DFT results

According to DFT (r2SCAN), a Ga atom (neighbours O at 1.89, 1.91, 1.91, 1.96 and 2.05 Å; nearest metal Ga at 2.86 Å; 2.16 Å from the defect) at an O vacancy (charge +2; the missing O was bonded to 4 Ga; nearest metals Ga at 2.1 Å, Ga at 2.2 Å, Ga at 2.3 Å, Ga at 2.5 Å and Ga at 3.4 Å) in a-Ga2O3 (remark: not checked against measurements; a learned potential made the glass; without the cell's charged background, about 0.2 eV higher per unit of positive charge; with the core hole its sign may differ) has a Ga 1s XPS binding energy shift (initial-state approximation) referenced to the mean of all Ga sites in the defect-free film of 0.62 eV and an initial-state ΔBE(Ga 1s) vs. the same atom without the defect of 0.81 eV.